Q: What does DFT-LDA give for TiSn2S6 in P-3m1?
A: The calculated electronic band gap is 0.3 eV.

Q: What does DFT (PBEsol) give for orthorhombic ordered Ta0.5Nb0.5P in Imm2, no. 44?
A: The average volume per atom is 16 A^3/atom.

Task: estimate the PET-OMat-S (machine-learned potential) result for rhombohedral NaBiPI in R3m, no. 160.
Answer: formation energy from the elements -0.5 eV atom⁻¹

Task: estimate the HSE06@PBE result for a sheet of WSeTe (-2.4% biaxial strain in its plane).
Answer: calculated minimum direct band gap 1.778 eV

Task: estimate the r2SCAN meta-GGA result for tetragonal ZrNbN2 in P4/mmm, no. 123.
Answer: lowest q = 0 optical phonon frequency ν_opt (minus sign if imaginary) 83.49 cm⁻¹

Task: estimate the MACE-MPA-0 (machine-learned potential) result for La2FeAlO6 in Fm-3m.
Answer: Voigt–Reuss–Hill shear modulus 97.79 GPa, polycrystalline Young's modulus (Hill) 244.5 GPa, elastic modulus C11 279.6 GPa, elastic modulus C12 104.8 GPa and elastic modulus C44 105.4 GPa

Task: estimate the DFT (PBE) result for rhombohedral lanthanum gallate (+1.2% biaxial strain parallel to (0001)).
Answer: lowest q = 0 optical phonon frequency ν_opt (minus sign if imaginary) 45.96 cm⁻¹

Q: What does vdW-DF-cx give for monoclinic TaWNbP3 in Cm, no. 8?
A: The density of states within about 0.2 eV of the Fermi energy is 0.363 states/eV per atom.

Task: estimate the SevenNet-0 (machine-learned potential) result for tetragonal Pb3GeS4 in P4/mmm, no. 123.
Answer: elastic modulus C44 15.19 GPa, ν_H 0.265, longitudinal sound speed in the polycrystalline material 3.520 km/s, transverse wave speed c_T in a polycrystalline solid 1.989 km/s and Debye temperature from elastic constants 223.3 K

Q: What does PBE+D3 give for monoclinic In6Te2Se3S in Cm, no. 8?
A: The conduction-band effective mass is 0.10 m_e.

Task: estimate the PBEsol+D3 result for trigonal ordered AlP0.5Sb0.5 in P3m1, no. 156 (ε_[11-20] = -1.5%, uniaxial).
Answer: E(ε) − E(0) 1.793 meV/atom and uniaxial normal stress (compression negative) -1.470 GPa

Q: What does DFT (PBE) give for tetragonal ordered Hf0.5Ti0.5O2 in P-4m2, no. 115 (at 20 gigapascals)?
A: The unit-cell parameter a is 3.422 Å, the c lattice constant is 4.974 Å, the density is 8.276 g/cm3 and the ⟨d_NN⟩ is 1.972 Å.
Experimentally, Hf0.5Ti0.5O2 (Pbcn) at ambient pressure has a density of 7.21 g/cm³.

Q: What does PET-MAD-S 1.6 (machine-learned potential) give for hexagonal Ag2CuSn in P-6m2, no. 187 (at 8 gigapascals)?
A: The average volume per atom is 17 A^3/atom.

Q: What does PET-OMat-S+D3(BJ) (machine-learned potential) give for orthorhombic BeBrCl in Ima2, no. 46 (ε_[001] = -1%, uniaxial)?
A: The average volume per atom is 24 A^3/atom.

Task: estimate the PET-OMat-S (machine-learned potential) result for tetragonal FePdB2 in I-4m2, no. 119.
Answer: formation energy from the elements -0.1 eV atom⁻¹

Q: What does WC give for tetragonal TiTaC2 in P4/mmm, no. 123?
A: The density of states within about 0.2 eV of the Fermi energy is 0.294 states/eV per atom and the average electron speed at the Fermi level is 6.822 10⁵ m/s.